{"compound": "ferroelectric Pca2_1 Hf0.5Zr0.5O2(001) film sandwiched between W(110) electrodes under short-circuit conditions", "system": "8 cation planes thick, ordered alloy, bcc W strained to fit the film, abrupt single-domain model, polarization counted from cubic fluorite, with 1 O added for each outermost cation at its top interface, polarized toward the top interface", "method": "TASK on r²SCAN+rVV10 geometries", "remark": "not checked against measurements", "electron barrier shift ΔΦ_e at the upper interface (nonstoichiometric minus stoichiometric) [eV]": -0.52}